The titanium–fluorine complex (TiSi–FC) in 4H-silicon carbide (ground-state configuration in each charge state) was studied in HSE06 (remark: not checked against measurements), where its change in defect formation energy at -1.5% volumetric strain under hydrostatic deformation, charge state 0 equals 208 meV, its change in defect formation energy at +1.5% volumetric strain under hydrostatic deformation, charge state 0 equals -210 meV, its ΔE_form (-2% biaxial strain, (001) plane, q = 0) equals -41 meV, its ΔE_form (+2% biaxial strain, (001) plane, q = 0) equals -94 meV, its change in defect formation energy at -1% strain under uniaxial stress along [100] for charge state 0, most favorable orientation equals -5 meV and its change in defect formation energy at +1% strain under uniaxial stress along [100] for charge state 0, most favorable orientation equals -25 meV.
Within HSE06, Au on Si's site next to In on Si's site in diamond cubic Si (Fd-3m) (in its lowest form at each charge) is found to have a ΔE_form at ε_vol = -1.5% (hydrostatic), q = -1, EF at VBM of 130 meV, a ΔE_form at ε_vol = +1.5% (hydrostatic), q = -1, EF at VBM of -130 meV, a formation energy shift for q = -1 at EF = EV under -2% in-plane biaxial strain on (001), energetically preferred orientation of -21 meV, a formation energy shift for q = -1 at EF = EV under +2% in-plane biaxial strain on (001), energetically preferred orientation of -497 meV, a change in defect formation energy at -1% strain under uniaxial stress along [110] for charge state -1, most favorable orientation, Fermi level at the VBM of -96 meV and a change in defect formation energy at +1% strain under uniaxial stress along [110] for charge state -1, most favorable orientation, Fermi level at the VBM of -190 meV.